| Formula | Symmetry | Functional | Δn at 589 nm | Optical constant n at 589 nm | Calculated optical absorption edge minus bandgap [eV] |
|---|---|---|---|---|---|
| Y4CdBr12 | C2/m | an independent-particle absorption spectrum (r²SCAN+rVV10, shifted to HSE06's gap) | 0.157 | 1.98 | 0.50 |